Calculated properties

| Formula | Space group | Theory | Energy offset between the first and second valence bands [eV] |
|---|---|---|---|
| FrOH·H2O | Amm2 | DFT-r2SCAN | 0.25 |
| ZnBr2 | I41/acd | r²SCAN+rVV10 | 0.00 |